DFT results

With HSE06, we obtain for KPdS₂ (C2/m, monoclinic) a calculated minimum direct energy gap of 2.48 eV.
Calculations on Cu₃HTi₂Zr₃ (P6₃/mcm, hexagonal) with r²SCAN yield a mean atomic volume of 15.3 Å³ per atom.
With r²SCAN, we obtain for CuNa₂Sb (Cmcm, orthorhombic) a mean atomic volume of 24.4 Å³ per atom.
When Ba3O6U (phase not stated) is measured, the formation enthalpy is -3210.4 kJ/mol (298.15 K, solution calorimetry). With r²SCAN, we obtain for Ba₃O₆U (R3̄, rhombohedral) an E_f of -3.28 eV per atom.